We ran LDA on Bi4Cd3MgNa2Rb2 (Fmm2) (remark: doubtful: it includes the strain energy of another functional's geometry) and found that its ΔE_mix vs. P4mm RbNaMg2Bi2 and P4mm RbNaCd2Bi2 is -4.134 meV atom⁻¹.